formula & system & method & remark & k∥-conserving fraction of electron reflection & electron band-switching probability on reflection \\
\hline
fcc-Cu(110) with post-deposition-annealed Cl, 3.7 atoms/nm² placed at random & mean over 2 configurations, 108 Å² surface unit cell & r²SCAN & not checked against measurements & 0.63 & 0.00 \\